Calculated properties

As4SO3 (P1, triclinic)
functional: rVV10
remark: doubtful: the cell and its end members may not have kept one structure
E_mix (ref. AsS and AsO, both C2/m): 34.79 meV/atom